First-principles data

trigonal Sn2S2SeTe (P3m1), neutral interstitial H atom (H_i), 36-atom cell, chemical potentials of the pure elements by optB88-vdW → formation energy 0.19 eV
trigonal Pt3TeSe5 (P3m1) by vdW-DF2 → electronic DOS in a window of about ±0.4 eV centered on the Fermi energy 0.285 states/eV per atom
tetragonal RuAl2 (I4/mmm), neutral Al-on-Ru antisite (AlRu), 27-atom simulation cell, Al-rich chemical potentials by SevenNet-l3i5 (machine-learned potential) → formation energy 0.29 eV
orthorhombic TiVSi4(010) slab (Amm2), 5.2 Å thin film by DFT-PBEsol → avg. NN distance rNN 2.470 Å, extent of the slab's atomic coordinates along the surface normal 3.816 Å, minimum distance between any two atoms 2.397 Å
HfSnMoS6, sheet by DFT-PBE (remark: doubtful: the gap is so narrow that the bands may be inverted) → hole effective mass mh* harmonically averaged over directions 0.327 m0
tetragonal Ni4AgCuSn2 (P4/mmm), Sb-on-Sn substitution (SbSn) (14-fold site), 25% Sb doping by DFT (LDA) → electronic DOS in a window of about ±0.4 eV centered on the Fermi energy 0.587 states/eV per atom
θ-Al2O3(100) slab (C2/m), 17.4 Å thin film by DFT-PBE → CBM depth below vacuum 2.57 eV; vs lab value: Al2O3 (phase not stated): electron affinity = 1.92 eV
monoclinic NiPS3 (C2/m), 2D form, 1 layer thick by DFT (LDA) (remark: not the ground state) → vacuum work function 5.25 eV
monoclinic YNbO4(001) slab (P2/c), 7.9 Å thin film by PBE0@PBE → theoretical smallest valence-to-conduction band gap at the same k-point 6.439 eV; vs lab value: bulk YNbO4 (C2/c): optical gap = 4.4 eV (luminescence excitation spectrum)
GaP(110) slab, 15.6 Å thin film by HSE06@PBE → theoretical energy band gap 1.87 eV; vs lab value: bulk GaP (F-43m): band gap = 2.24 eV (300 K)
orthorhombic Ru5Pt3 (Pmm2) by DFT-r2SCAN → electronic DOS in a window of about ±0.4 eV centered on the Fermi energy 1.143 states/eV per atom
CoFe, (110) slab, thickness of about 8 Å, with substitution of the outermost Fe by Ti by DFT (LDA) → theoretical energy band gap 0.00 eV